Simulation summary

carbon (C), two-dimensional structure, two layers, parallel, C over a hollow
functional: WC
work function φ: 4.58 eV

vanadium disulfide (VS2), two-dimensional structure, two layers, turned 180°, S over S
functional: LDA
remark: doubtful
work function φ: 6.28 eV